SnGeSe4 (C2) | WC | enthalpy of mixing ΔH_mix from the I-42d end members GeSe2 and SnSe2: -2.168 meV per atom